Crystal, Symmetry, System, Theory, Remark, Substitutional energy [eV]
Ag₆SiSO₈, #141, "Ag-site Cu (CuAg) (5-fold site), 1 in every 12 substituted", DFT-HSE06, doubtful: it includes the strain energy of another functional's geometry, -0.41
La₃Ir₄P₄, #71, "Ir-site Au (AuIr) (4-fold site), 1 in every 12 substituted", DFT-PBEsol, -, 1.48
stannite Cu₂HgSnSe₄, -, "Cu-site Au (AuCu), 1 in every 8 substituted", DFT (LDA), doubtful: it includes the strain energy of another functional's geometry, 0.71
Y₈C₃NSe₄, #166, "Se-site Te (TeSe) (site 1 of 2), 1 in every 8 substituted", DFT-PBEsol, -, 1.50
Pd₃Se₂, #146, "Se-site Br (BrSe), 1 in every 14 substituted", MS0, doubtful: it includes the strain energy of another functional's geometry, 1.30
La₄Pt₃Zn, #25, "Zn-site Cd (CdZn), 1 in every 4 substituted", r2SCAN+SOC, doubtful: it includes the strain energy of another functional's geometry, 0.22
LuPo (lutetium polonide), #225, "Lu-site Zr (ZrLu), 1 in every 16 substituted", DFT-PBEsol, -, 1.11
Li2NiO6I, R3, "Pt substituting for Ni, 1 in 4", DFT-HSE06, doubtful: it includes the strain energy of another functional's geometry, -1.06
MoSTe, P3m1, "Se substituting for S (site 1 of 3), 1 in 12", HSE06+D3(BJ), -, 0.34
ScZr₁₂Zn₃, #123, "Zr-site Hf (HfZr) (site 3 of 5), 1 in every 24 substituted", DFT-HSE06, -, 0.13
modified-fluorite ruthenia, -, "O-site As (AsO), 1 in every 16 substituted", DFT-PBEsol, -, 4.46
Cu2ZnSnS4, I-4, "Sc substituting for Cu (site 1 of 2), 1 in 8", DFT-r2SCAN, -, -1.36
monoclinic niobium(IV) telluride, -, "Nb-site Mg (MgNb) (site 2 of 2), 1 in every 9 substituted", PET-OMat-S (machine-learned potential), -, 0.74
4H-germanium, -, "Li substitutional (LiGe) (site 1 of 2), 1 in every 32 substituted", DFT (LDA), doubtful, 1.26
Pt2PdAl, P4/mbm, "Co substituting for Pt, 1 in 16", DFT-r2SCAN, doubtful: it includes the strain energy of another functional's geometry, 0.46
CaH₂PbO₂Br₂, #8, "Br-site Te (TeBr) (site 2 of 2), 1 in every 8 substituted", r2SCAN+rVV10, -, 3.16
Ta₂Nb₂Mn, #139, "Ta-site W (WTa), 1 in every 10 substituted", r2SCAN+SOC, doubtful: it includes the strain energy of another functional's geometry, 0.36
Y₂Sn₃Sb, #141, "Sn-site Ge (GeSn) (12-fold site), 1 in every 12 substituted", DFT-PBEsol, -, 0.07
In₂Al₂BAs₅, #160, "In-site Ge (GeIn) (site 2 of 2), 1 in every 8 substituted", r2SCAN+rVV10, doubtful, 0.98
Sr3InRhO6, R-3c, "Ru substituting for Rh, 1 in 4", WC, doubtful: it includes the strain energy of another functional's geometry, 0.43
Mg₂SiTe₄, #121, "Te-site Sb (SbTe), 1 in every 20 substituted", r2SCAN+D4, doubtful: it includes the strain energy of another functional's geometry, 1.62
inverse perovskite La₃InO, -, "In-site Cd (CdIn), 1 in every 8 substituted", PET-OMAD-S (machine-learned potential), -, 0.55
ZrSnS₂Te₂, #156, "Sn-site In (InSn) (next to 6 S), 1 in every 8 substituted", HSE06+D3(BJ), -, -0.58
Ba₄PBiO, #107, "Bi-site Sb (SbBi), 1 in every 5 substituted", MACE-MPA-0 (machine-learned potential), -, -0.27
SnGe₁₁, #146, "Sn-site In (InSn), 1 in every 4 substituted", DFT-PBEsol, -, 0.36
In₂AlAs₃, #20, "As-site Si (SiAs) (next to 2 Al and 2 In), 1 in every 12 substituted", rev-vdW-DF2, -, 1.62
Mg9Si5, P63/m, "Al substituting for Si (site 2 of 3), 1 in 10", DFT-r2SCAN, -, 0.74
MnAu₄Al₂, #139, "Mn-site Mg (MgMn), 1 in every 4 substituted", PET-OMat-S (machine-learned potential), -, -0.85
pyrite-type GeN2, Pa-3, "O substituting for N, 1 in 16", MACE-MPA-0 (machine-learned potential), -, -2.82
TiMo₂TaS₈, #187, "Mo-site Re (ReMo), 1 in every 6 substituted", rVV10, -, 1.36
ordered W₀.₇₅Mo₀.₂₅S₀.₅Te₁.₅, #25, "W-site Sc (ScW) (site 3 of 3), 1 in every 6 substituted", DFT-HSE06, doubtful: it includes the strain energy of another functional's geometry, -0.62
WC-type NbN, P-6m2, "Fe substituting for Nb, 1 in 18", MACE-MPA-0 (machine-learned potential), -, 2.62